DFT results

GaCrO3 (space group R3c), (11-20) face | DFT-r2SCAN | ionisation energy: 5.64 eV
K2Pd2V2OS7 (space group P21), (100) surface | r2SCAN+U+rVV10 | surface energy σ: 1.26 J/m^2
Cs3PbCl7 (space group P4/mbm) | DFT-HSE06 | calculated minimum direct band gap: 2.04 eV
Sc3Ti13C8 (space group P-3m1) | DFT-r2SCAN | largest atom-resolved magnetic moment: 0.40 μB | magnetization: 0.00 T | abs(P(EF)): 0.00 % | energy change from FM to the most stable non-FM ordering: -34 meV per magnetic atom